Simulation summary

## hexagonal SiC (space group P6_3mc), lithium interstitial at the 90-degree Si-core basal-plane Shockley partial, 4H polytype, Burgers vector 1/3⟨1-100⟩, line along ⟨11-20⟩, glide plane (0001), core structure: glide set, with the single-period reconstruction, one defect per 12.3 Å of line
HSE06 on r2SCAN geometries results
remark: the same calculation in r2SCAN missed its lab check in Si; the clean core has a lower form, which was corrected for
segregation energy to the dislocation with EF at VBM + 0.76 eV, sign chosen so that positive means attraction: 0.33 eV
segregation energy to the dislocation with EF at VBM + 2.61 eV, sign chosen so that positive means attraction: 0.48 eV